monoclinic Ni2Al5 in C2/c | DFT (PBEsol) | lattice constant a 12.69 Å | b-axis lattice constant 4.723 Å | unit cell dimension c 6.765 Å | calculated density 4.227 g cm⁻³ | mean distance to the closest neighbouring atom 2.386 Å | ∠(a, c) of the conventional cell 102.2 °
tetragonal LaGe2TaO8 in I-4, Al substitutional on Ge (site 1 of 2), sublattice concentration 1/4 | PET-OMat-S (machine-learned potential) | substitutional energy -1.57 eV
orthorhombic MgZr3Pt2PdAl2 in Amm2 | DFT (r2SCAN) | V/N 18.1 A^3/atom
orthorhombic SrO2 in Immm | DFT (PBEsol) | calculated band-gap energy 2.04 eV